When a regular Si-Si bond with added H and F near the interface of Si4O5N2 on Si(001) (1.0 Å into the Si from interface 1) is calculated with HISS (remark: one site in one model; not checked against measurements), the passivation reaction energy (negative if exothermic) exchanging atoms with H2 molecules and F2 molecules (Fermi level at mid-gap of Si) is -4.25 eV and the passivation reaction energy (negative if exothermic) from HF (Fermi level at mid-gap of Si) is -1.21 eV. We ran HSE06 on a regular Si-Si bond with added H and F near the interface of SiO2 on Si(001) (model 2) (depth in Si = 1.9 Å, relative to interface 1) (remark: one site in one model; not checked against measurements) and found that its passivation reaction energy (negative if exothermic) exchanging atoms with H2 molecules and F2 molecules (Fermi level at mid-gap of Si) is -4.01 eV and its passivation reaction energy (negative if exothermic) from HF (Fermi level at mid-gap of Si) is -1.11 eV.